We ran r2SCAN+rVV10 on initially bare wurtzite-structure ZnO(10-10) in which each of 0.7 O per nm² has been replaced by 2 Cl (1.34 nm^2 surface supercell) (remark: from a provisional projection) and found that its ⟨ICOHP⟩ of Cl–Zn bonds, added Cl bound to 3 Zn is -1.35 eV and its mean BO(Cl–Zn) by ICOBI, added Cl bonded to 3 Zn is 0.19.